- clean W(110), reaction Mo(MeCp)(CO)2(NO) → Mo(MeCp)(CO)(NO)* + CO* (Mo(MeCp)(CO)2(NO) = dicarbonyl(methylcyclopentadienyl)(nitrosyl)molybdenum) at a full inhibitor layer of (dimethylamino)trimethylsilane (bound by SiMe3(NMe2) → SiC5H14N* + ½ H2; 2.0 per nm²), 1.48 nm² periodic slab, gas held at 10 Pa: transition-state theory on optB88-vdW//r2SCAN+rVV10 (remark: not checked against measurements; from a constrained structure, not a true saddle; other bonds change too; the inhibitors move aside, over an unknown barrier; the top may be a constrained point on the way into the layer; with estimated vibrations) log10 of the reverse rate constant in s⁻¹ at 250 °C -53.4